Simulation summary

We ran PBEsol on monoclinic Ni2 O7 P1 V1 (space group Cm) and found that its largest local spin magnetic moment μ_spin is 1.543 μ_B. When the (010) surface of orthorhombic bismuth indate (BiInO3) (space group Pna21) (8.4 Å film) is calculated with PBEsol, the valence band maximum below the vacuum level is 5.76 eV. We ran PBEsol on tetragonal Pb2 Se1 Te1 (space group P4/nmm) and found that its heat of formation is -0.43 eV per atom. When a neutral N vacancy (next to 2 Sc and 4 Zr) in rhombohedral N8 Sc3 Zr5 (space group R-3m) (32-atom cell) is calculated with PBEsol, the DOS within ~0.4 eV of EF is 0.259 states/eV per atom. When Se on the As site in tetragonal As2 Ba1 Ge2 (space group P42mc) (1 in 16) is calculated with optPBE-vdW, the calculated width of the largest electronic gap close to EF is 0.229 eV and the calculated energy of the lowest unoccupied state relative to the highest occupied state is 0.000 eV. When a neutral Si vacancy in MgY2SiO6 (space group R-3) (40-atom cell) is calculated with r2SCAN, the cell spin magnetic moment is 4 μ_B and the largest local spin magnetic moment μ_spin is 0.530 μ_B. In experiments on NbRh (L1_0, P4/mmm), the band gap is 0 eV (a metal, no gap). We ran GAM on NbRh (space group P21/m) and found that its calculated E_gap is 0.00 eV. We ran r2SCAN+rVV10 on a 2D sheet of 1T-cobalt diselenide (1 layer) and found that its cleavage energy Ecl is 0.65 J/m^2. When the (10-10) surface of HfZr2Co3 (space group P-3m1) (11.5 Å film) is calculated with HISS, the DOS within ~0.2 eV of EF is 0.356 states/eV per atom, the electron spin polarization in an energy window around EF is 28.82 % and the largest local spin magnetic moment μ_spin is 1.740 μ_B. We ran HSE06 on a neutral Ba vacancy (8-fold site) in rhombohedral Ba6 Ni5 O15 (space group R32) (26-atom cell, from the pure elements) (remark: doubtful: it includes the strain energy of another functional's geometry) and found that its energy of formation is 8.53 eV. When the (11-20) surface of Hf2TiNbN4 (space group R3m) (4.7 Å film) is calculated with PBEsol, the work function is 3.62 eV. When the (110) surface of tetragonal Al1 Y2 Zn1 (space group P4/mmm) (5.0 Å film) is calculated with HSE06 (remark: doubtful), the DOS within ~0.2 eV of EF is 0.839 states/eV per atom. We ran r2SCAN on tetragonal Fe1 Ni12 Pt3 (space group I4/mmm) and found that its a-axis lattice constant is 5.100 angstrom and its cell length c is 14.36 angstrom. We ran BLYP+D3 on Te on the S site (next to 1 Sb) in a sheet of S2 Sb1 (1 in 20) (remark: doubtful: the cells may differ in a second way, such as a distortion that only some of them made, so their differences needn't come from the stated change) and found that its E_vac − E_CBM is 2.96 eV. When the (10-11) surface of hexagonal Ta1 Ti2 (space group P6/mmm) (9.1 Å film) is calculated with r2SCAN+SOC (remark: doubtful: the cells may differ in a second way, such as a distortion that only some of them made, so their differences needn't come from the stated change), the DOS within ~0.2 eV of EF is 1.671 states/eV per atom. When eta-AuSn4 (space group Ccce) is calculated with optB88-vdW, the DOS within ~0.2 eV of EF is 0.443 states/eV per atom. We ran HISS on a (001) film of YCoAl2 (about 14 Å thick) and found that its DOS within ~0.2 eV of EF is 0.396 states/eV per atom. When trigonal S3 Sc2 Y1 (space group P-3m1) is calculated with SevenNet-0 (machine-learned potential), the mean atomic volume is 19.1 Å3/atom. When a neutral Hf vacancy in rhombohedral C1 Hf1 S1 Zr1 (space group R3m) (28-atom cell) is calculated with HISS+SOC, the DOS within ~0.4 eV of EF is 0.269 states/eV per atom. When the (010) surface of monoclinic Hg1 I4 Sn1 Tl2 (space group C2/m) (7.0 Å film) is calculated with PBEsol, the surface energy per unit area is 0.20 J/m^2. We ran r2SCAN+SOC on a neutral Ag vacancy in La3RhAg2In3 (space group P31m) (27-atom cell) and found that its DOS within ~0.4 eV of EF is 0.847 states/eV per atom. We ran LDA on a neutral Mg vacancy in tetragonal Ga6 Mg1 Zr1 (space group P4/mmm) (32-atom cell, from the pure elements) (remark: doubtful: it includes the strain energy of another functional's geometry) and found that its energy of formation is 0.50 eV. When MgPt3O8 (space group R-3m) is calculated with r2SCAN+D3(BJ), the mean atomic volume is 11.7 Å3/atom. When As substituting for Si in Lu5Si3 (space group P63/mcm) (8.33% As) is calculated with r2SCAN, the a-axis lattice constant is 8.189 angstrom, the cell length c is 6.114 angstrom, the mean distance between the dopant and its 11 nearest neighbours is 3.117 angstrom and the volume change per atom is -0.204 %.